Simulation summary

PBE0-D3(BJ) on r2SCAN+rVV10 geometries predicts that the reaction Si-O + HCl → Si-Cl + H-O of one molecule with one Si-O bond in MgSiO3 glass (lowest identified by screening such bonds) (remark: the same calculation in r2SCAN+rVV10 missed its lab check on reaction energies; a learned potential made the glass; the search is unsure in glasses with a metal) has a ΔE_rxn (vs. free molecule + empty glass, negative = favourable) of 0.10 eV. r2SCAN+rVV10//rev-vdW-DF2 gives surface decomposition of MoOI3* to MoI3* + O* on the Si termination of Mo5Si3(110) (remark: this method puts whole depositions too far uphill) a reaction energy for separately adsorbed reactants and products of -1.43 eV. rev-vdW-DF2//r2SCAN+rVV10 gives the etch step (*Ge)2GeH2 → the surface without it + GeH2(g) (GeH2 leaving; once the site has reacted with 1 H2) on H/Ge(100)-(2×1) with H-Ge-Ge-H dimers (1.28 nm² surface cell) (remark: r2SCAN+rVV10 missed its lab check on desorption) an energy of reaction to form the isolated products of 3.32 eV. optB88-vdW//rev-vdW-DF2 predicts that the surface step CHC(O)CHCO* + O* → CC(O)CHCO* + OH* on the (100) face of rhodium (remark: not checked against measurements) has a reaction energy for separately adsorbed reactants and products of 0.04 eV. rev-vdW-DF2 gives *CH3CC → *CH2CC + *H on the Co/Si-terminated CoSi2(110) facet (remark: not checked against measurements) a reaction energy for separately adsorbed reactants and products of 0.35 eV. r2SCAN+rVV10//rev-vdW-DF2 predicts that the reaction AlH(CH3)2* → AlH(CH3)* + CH3* on the Al/Sc termination of Al3Sc(111) precovered by CH3 at 8.6 per nm² (surface cell area 1.16 nm²) (remark: this method puts whole depositions too far uphill; the layer rearranges into a higher form than its reference, and a lower one may exist) has a reaction energy for separately adsorbed reactants and products of 0.98 eV. r2SCAN+rVV10//rev-vdW-DF2 gives the Ir(CH2CHCH2)3* fragmentation step giving Ir(CH2CHCH2)2* + CH2CHCH2* on an Ir(100) slab (remark: this method puts whole depositions too far uphill) a reaction energy for separately adsorbed reactants and products of -4.47 eV. RPBE//rev-vdW-DF2 predicts that the dissociation of adsorbed cyclo[C(CH3)CH2CH2CH2CH] into adsorbed cyclo[C(CH3)CH2CH2CHCH] and adsorbed H on the Si-terminated (210) surface of HfSi (cell axes ordered b < c < a) (remark: not checked against measurements) has a reaction energy for separately adsorbed reactants and products of 0.70 eV. rev-vdW-DF2//r2SCAN+rVV10 predicts that the etch step F2(g) → 2 F (near the surface, with no covalent bond to it), with none of the surface's bonds parted, where those two aren't free atoms, but lie 2.0 Å apart as the molecule's anion (the first reaction of F2 near the Si-N back bond of (*N)2SiF2; once the site has reacted with 1 HF; the site also has a dative bond to *NH2) on β-Si3N4(0001) with 6.0 NH2 and 6.0 NH per nm² (1.50 nm² cell) (remark: not checked against measurements; its electronic state is in doubt; the gas has taken charge in one state, which semilocal DFT tends to put too low) has a reaction energy ΔE_r from the isolated reactants to the product of -1.60 eV. HSE06-D3(BJ)//r2SCAN+rVV10 with a ωB97M-V cluster correction gives the reaction H(g) + H* → H2(g) (abstraction by a radical) at a surface Sn atom next to Ge on H-terminated Ge(001)-(2×1) (2.56 nm² surface cell) (remark: not checked against measurements) an E(separated products) − E(separated reactants) of -1.75 eV, an E(adsorbed products) − E(separated reactants), before desorption of -1.77 eV and a desorption energy of the gaseous product of 0.02 eV. rev-vdW-DF2 predicts that the decomposition of surface-bound Ti(CH3)Cl3 to surface-bound TiCl3 and CH3 on aluminum-terminated Al3Ti(110) (remark: this method puts whole depositions too far uphill) has a reaction energy for separately adsorbed reactants and products of 0.39 eV. r2SCAN+rVV10//rev-vdW-DF2 predicts that the reaction NH3* + O* → NH2* + OH* on Si-terminated ZrSi2(021) (axes c < a < b) (remark: not checked against measurements) has a reaction energy for separately adsorbed reactants and products of -0.69 eV. ωB97M-V//r2SCAN+rVV10 gives the ligand transfer F* + SiH4 → H* + SiH3F, which hands H to a top Hf atom (originally bonded to 5 F and 3 O) on fluorine-terminated m-HfO2(-111) with a F surface density of 18.3 nm⁻² (1.31 nm² surface cell) (remark: not checked against measurements; the product has a lower form; the starting site has a lower form; the surface is metastable, as it has a lower form) an energy of reaction between the separated reactants and the separated products of 0.99 eV and a product desorption energy of 0.25 eV. PBE0-D3(BJ) on r2SCAN+rVV10 geometries gives the reaction Si-N + H2S → Si-SH + H-N of one molecule with one Si-N bond in H-containing amorphous SiOCN (11 at.% H, simulated as Si40O40N18C10H14) (lowest identified by screening such bonds) (remark: the same calculation in r2SCAN+rVV10 missed its lab check on reaction energies; the glass is a bond-switching model) a ΔE_rxn (vs. free molecule + empty glass, negative = favourable) of -0.81 eV. RPBE//rev-vdW-DF2 predicts that SiI3OH(ads) → SiI3(ads) + OH(ads) on hexagonal MoSi2(10-11) (Si termination) (remark: not checked against measurements; the surface itself rearranges; an adsorbate has partly split) has a reaction energy for separately adsorbed reactants and products of -0.32 eV. r2SCAN+rVV10//rev-vdW-DF2 gives chlorine loss from adsorbed SiClCH3 (SiClCH3* → SiCH3* + Cl*) on the Ni/Si-terminated NiSi(010) slab with bulk axes b < a < c (remark: not checked against measurements) a reaction energy for separately adsorbed reactants and products of -0.24 eV.